Computed values

1. FrFeS2 (C2/c): r2SCAN mean field temperature 1910 K, Curie Weiss temperature -2170 K, magnon bandwidth 222 meV, fastest magnon speed 94 km/s, slowest magnon speed 9.1 km/s
2. orthorhombic FrCoAlF₆ (francium cobalt aluminum fluoride) (Imma): r2SCAN+U mean field temperature 36 K, Curie Weiss temperature -36 K, magnon bandwidth 6.2 meV, fastest magnon speed 3.4 km/s, slowest magnon speed 0.56 km/s